Computed values

CdCN3H6I3 in Cc, n-type conduction by HSE06 with spin–orbit coupling => Seebeck coefficient at 900 K (doping 1e+18 per cm³) -542 μV/K, Seebeck coefficient at 900 K (doping 1e+19 per cm³) -347 μV/K, Seebeck coefficient at 900 K (doping 1e+20 per cm³) -174 μV/K, Seebeck coefficient at 900 K (doping 1e+21 per cm³) -77 μV/K
Ba2ZnF6 in Cmce, holes by r²SCAN with spin–orbit coupling (remark: The holes are so heavy that they may hop rather than move in bands, which the calculation assumes) => Seebeck coefficient at 900 K (doping 1e+18 per cm³) 846 μV/K, Seebeck coefficient at 900 K (doping 1e+19 per cm³) 648 μV/K, Seebeck coefficient at 900 K (doping 1e+20 per cm³) 449 μV/K, Seebeck coefficient at 900 K (doping 1e+21 per cm³) 248 μV/K
Ba3AsN in P63/mmc, n-type conduction by HSE06 with spin–orbit coupling => Seebeck coefficient at 900 K (doping 1e+18 per cm³) -624 μV/K, Seebeck coefficient at 900 K (doping 1e+19 per cm³) -427 μV/K, Seebeck coefficient at 900 K (doping 1e+20 per cm³) -241 μV/K, Seebeck coefficient at 900 K (doping 1e+21 per cm³) -116 μV/K
tristrontium dibismuthide in R-3, n-type conduction by HSE06 with spin–orbit coupling => Seebeck coefficient at 900 K (doping 1e+18 per cm³) 73 μV/K, Seebeck coefficient at 900 K (doping 1e+19 per cm³) -26 μV/K, Seebeck coefficient at 900 K (doping 1e+20 per cm³) -148 μV/K, Seebeck coefficient at 900 K (doping 1e+21 per cm³) -63 μV/K
Y6WO12 in R-3, n-type conduction by r²SCAN with spin–orbit coupling (remark: The electrons are so heavy that they may hop rather than move in bands, which the calculation assumes) => Seebeck coefficient at 900 K (doping 1e+18 per cm³) -793 μV/K, Seebeck coefficient at 900 K (doping 1e+19 per cm³) -595 μV/K, Seebeck coefficient at 900 K (doping 1e+20 per cm³) -396 μV/K, Seebeck coefficient at 900 K (doping 1e+21 per cm³) -194 μV/K
lutetium pyrosilicate in P43212, n-type conduction by HSE06 with spin–orbit coupling => Seebeck coefficient at 900 K (doping 1e+18 per cm³) -535 μV/K, Seebeck coefficient at 900 K (doping 1e+19 per cm³) -338 μV/K, Seebeck coefficient at 900 K (doping 1e+20 per cm³) -156 μV/K
Mg2ZnSeS2 in Cmc21, n-type conduction by HSE06 with spin–orbit coupling => Seebeck coefficient at 900 K (doping 1e+18 per cm³) -448 μV/K, Seebeck coefficient at 900 K (doping 1e+19 per cm³) -255 μV/K, Seebeck coefficient at 900 K (doping 1e+20 per cm³) -95 μV/K
TaNbO5 in Cc, positive charge carriers (holes) by r²SCAN with spin–orbit coupling => Seebeck coefficient at 900 K (doping 1e+18 per cm³) 822 μV/K, Seebeck coefficient at 900 K (doping 1e+19 per cm³) 624 μV/K, Seebeck coefficient at 900 K (doping 1e+20 per cm³) 426 μV/K, Seebeck coefficient at 900 K (doping 1e+21 per cm³) 233 μV/K
BaSn2O3 in C2/c, positive charge carriers (holes) by r²SCAN with spin–orbit coupling => Seebeck coefficient at 900 K (doping 1e+18 per cm³) 666 μV/K, Seebeck coefficient at 900 K (doping 1e+19 per cm³) 473 μV/K, Seebeck coefficient at 900 K (doping 1e+20 per cm³) 276 μV/K, Seebeck coefficient at 900 K (doping 1e+21 per cm³) 99 μV/K
Ca4V2O9 in P-3c1, positive charge carriers (holes) by HSE06 with spin–orbit coupling (remark: The holes are so heavy that they may hop rather than move in bands, which the calculation assumes) => Seebeck coefficient at 900 K (doping 1e+18 per cm³) 889 μV/K, Seebeck coefficient at 900 K (doping 1e+19 per cm³) 690 μV/K, Seebeck coefficient at 900 K (doping 1e+20 per cm³) 492 μV/K, Seebeck coefficient at 900 K (doping 1e+21 per cm³) 292 μV/K
thiogallate-type cadmium thioaluminate, positive charge carriers (holes) by r²SCAN with spin–orbit coupling => Seebeck coefficient at 900 K (doping 1e+18 per cm³) 859 μV/K, Seebeck coefficient at 900 K (doping 1e+19 per cm³) 661 μV/K, Seebeck coefficient at 900 K (doping 1e+20 per cm³) 462 μV/K, Seebeck coefficient at 900 K (doping 1e+21 per cm³) 264 μV/K
CaSnSeS in Pmm2, n-type conduction by r²SCAN with spin–orbit coupling (remark: The undoped crystal's own electrons and holes change the coefficient by 10 μV/K or more up to 10¹⁸ per cm³ at 300 K, up to 10¹⁹ at 600 K and up to 10¹⁹ at 900 K, and the second set's often at heavier doping and lower temperature too. Those values, of which some even have their sign reversed, hang on the gap, and on giving electrons and holes the same relaxation time. r2SCAN usually makes a gap too narrow. HSE06 gives these bands a gap of 0.13 eV) => Seebeck coefficient at 900 K (doping 1e+18 per cm³) 25 μV/K, Seebeck coefficient at 900 K (doping 1e+19 per cm³) -69 μV/K, Seebeck coefficient at 900 K (doping 1e+20 per cm³) -150 μV/K